According to PBEsol on HSE06 geometries, a Mn-for-Ga substitution neighboring a N monovacancy in wurtzite gallium(III) nitride (charge +2, spin 3/2, about Cs symmetry, nucleus: Ga with 3 N at 1.89 to 1.90 Å, 3.48 Å from the atom with the most spin, mean of 2 alike) (remark: may be spin-contaminated) has a CQ(⁶⁹Ga) of 80.1 MHz and a net unpaired spin inside the atomic Voronoi polyhedron of -0.105 electrons.